First-principles data

Compound & Space group & Case & experiment & Method & Remark & Result \\
\hline
Mg2Pb2SnS5 & R3m & +2.4% uniaxial strain along [0001], other dimensions held & - & PBEsol & - & lowest optical phonon at the zone centre (negative if imaginary) 35.08 cm⁻¹ \\
SrMgZn5 & #119 & - & - & PBEsol & - & lowest optical phonon at the zone centre (negative if imaginary) 64.06 cm⁻¹; resistivity from phonons at 300 K (in the basal plane) 19.80 μΩ cm; resistivity from phonons at 300 K (along c) 16.75 μΩ cm; electron-phonon coupling constant λ 0.446; electrons' mean free path at 300 K 8.969 nm \\
Y2B2O4SeS & Cm & - & - & r²SCAN & - & lowest optical phonon at the zone centre (negative if imaginary) 77.23 cm⁻¹; mean electronic relative permittivity 3.761; long-wavelength refractive index (mean over directions) 1.940 \\
Ba2Ca2IBr7 & #8 & fixed Sr2Ca2IBr7 cell & - & PET-OMat-S+D3(BJ) (machine-learned potential) & - & lowest optical phonon at the zone centre (negative if imaginary) 18.54 cm⁻¹ \\
wurtzite SiGe & P63mc & +2.4% shear strain between [11-20] and [0001] & - & PBEsol & - & lowest optical phonon at the zone centre (negative if imaginary) 65.99 cm⁻¹ \\
InAl4P4As & R3m & +2% uniaxial strain along [1-100], other dimensions held & - & PBEsol & - & lowest optical phonon at the zone centre (negative if imaginary) 48.59 cm⁻¹; mean electronic relative permittivity 9.067; long-wavelength refractive index (mean over directions) 3.011 \\
Cs2NaInH6 & #225 & - & - & r²SCAN & - & lowest optical phonon at the zone centre (negative if imaginary) 74.40 cm⁻¹; mean electronic relative permittivity 3.618; long-wavelength refractive index (mean over directions) 1.902; birefringence (extraordinary less ordinary index) 0.000 \\
Ti4Mo3Rh & #47 & - & - & PBEsol & - & lowest optical phonon at the zone centre (negative if imaginary) 99.25 cm⁻¹; electron-phonon coupling constant λ 0.837; electrons' mean free path at 300 K 3.047 nm \\
KTlTeSe4 & #8 & under biaxial strain of +0.8% in the (001) plane & - & r²SCAN & - & lowest optical phonon at the zone centre (negative if imaginary) 30.84 cm⁻¹ \\
Ca2In2S5 & P-3m1 & - & - & r2SCAN+D3(BJ)-ATM & - & lowest optical phonon at the zone centre (negative if imaginary) 30.12 cm⁻¹ \\
Au4In7Cu & #215 & - & - & PET-OMAD-S (machine-learned potential) & - & lowest optical phonon at the zone centre (negative if imaginary) 29.23 cm⁻¹ \\
Sr2SnS4 & #11 & - & - & r²SCAN & - & lowest optical phonon at the zone centre (negative if imaginary) -69.17 cm⁻¹; mean electronic relative permittivity 4.561; long-wavelength refractive index (mean over directions) 2.136 \\
ZnGeO3 & R-3 & on the lattice of ZnSnO3 & - & PBEsol & - & lowest optical phonon at the zone centre (negative if imaginary) 47.38 cm⁻¹ \\
ErOF & R-3m & - & - & MACE-MPA-0+D3(BJ) (machine-learned potential) & - & lowest optical phonon at the zone centre (negative if imaginary) 99.46 cm⁻¹ \\
hcp Al & - & uniaxial [0001] strain of +0.8% & - & LDA & - & lowest optical phonon at the zone centre (negative if imaginary) 140.9 cm⁻¹ \\
thorianite (ThO2) & - & 12 GPa & ThO2 (cubic, Fm-3m) at ambient pressure: thermal conductivity 10 W/(m K) (ceramic, 293 K) & r²SCAN & - & lowest optical phonon at the zone centre (negative if imaginary) 316.9 cm⁻¹; mean lattice thermal conductivity at 300 K 31.50 W/(m K); mean lattice thermal conductivity at 300 K with a single isotope of each element 31.53 W/(m K) \\
V2Cr3 & #139 & under biaxial strain of -1% in the (110) plane & - & PBEsol & - & lowest optical phonon at the zone centre (negative if imaginary) 134.8 cm⁻¹ \\
KVI3 & #194 & - & - & r²SCAN & not the ground state & lowest optical phonon at the zone centre (negative if imaginary) -28.52 cm⁻¹ \\
Nb5Fe & #123 & under biaxial strain of -0.8% in the (001) plane & - & r²SCAN & - & lowest optical phonon at the zone centre (negative if imaginary) 70.81 cm⁻¹ \\
H5NCl2 & #44 & - & - & HSE06+D3 & - & lowest optical phonon at the zone centre (negative if imaginary) 92.43 cm⁻¹ \\
Cd2Zn3Se2Te3 & R3m & - & - & Stillinger-Weber (force field) & - & lowest optical phonon at the zone centre (negative if imaginary) 36.51 cm⁻¹ \\
In5AlP4As2 & #156 & fixed In5AlP4Sb2 cell & - & PBEsol & - & lowest optical phonon at the zone centre (negative if imaginary) 32.95 cm⁻¹ \\
Cs2NaZnF6 & #225 & - & - & HSEsol & - & lowest optical phonon at the zone centre (negative if imaginary) -308.9 cm⁻¹ \\
Ca4OS3 & Pmn21 & +2.4% shear strain between [100] and [010] & - & r²SCAN & - & lowest optical phonon at the zone centre (negative if imaginary) 44.17 cm⁻¹ \\
KInRuH6 & P312 & - & - & MACE-MPA-0 (machine-learned potential) & - & lowest optical phonon at the zone centre (negative if imaginary) 57.13 cm⁻¹ \\
Be2RuH6 & #225 & - & - & r²SCAN & - & lowest optical phonon at the zone centre (negative if imaginary) -752.4 cm⁻¹; mean electronic relative permittivity 6.889; long-wavelength refractive index (mean over directions) 2.625; birefringence (extraordinary less ordinary index) 0.000 \\
M-type LuTaO4 & #15 & - & - & PBEsol & - & lowest optical phonon at the zone centre (negative if imaginary) 102.4 cm⁻¹; mean lattice thermal conductivity at 300 K 5.470 W/(m K); mean lattice thermal conductivity at 300 K with a single isotope of each element 5.472 W/(m K) \\
2H-WTe2 & #194 & uniaxial [0001] strain of +1% & - & rev-vdW-DF2 & - & lowest optical phonon at the zone centre (negative if imaginary) 21.10 cm⁻¹; mean lattice thermal conductivity at 300 K 15.36 W/(m K); lattice thermal conductivity across the c axis at 300 K 22.08 W/(m K); lattice thermal conductivity along the c axis at 300 K 1.911 W/(m K); mean lattice thermal conductivity at 300 K with a single isotope of each element 15.80 W/(m K) \\
YNiSi2 & Amm2 & - & - & HSE06 & - & lowest optical phonon at the zone centre (negative if imaginary) -28.92 cm⁻¹ \\
Ta3Li2 & #139 & fixed Ta3Cu2 cell & - & r²SCAN & - & lowest optical phonon at the zone centre (negative if imaginary) 90.20 cm⁻¹ \\
TaRu5Si4 & P4/mmm & -0.75% biaxial strain in the (110) plane & - & SevenNet-0 (machine-learned potential) & - & lowest optical phonon at the zone centre (negative if imaginary) 47.00 cm⁻¹ \\
TiPdGe & #189 & under biaxial strain of +3.6% in the (0001) plane & - & rev-vdW-DF2 & - & lowest optical phonon at the zone centre (negative if imaginary) 56.00 cm⁻¹ \\